Calculated properties

Task: estimate the r2SCAN+U+rVV10 result for VBr2 (space group P-3m1) (evaluated at temperature T = 600 K).
Answer: frequency below which heat is carried in 100 nm grains (50%) 63 cm-1 and frequency below which heat is carried in 100 nm grains (90%) 103 cm-1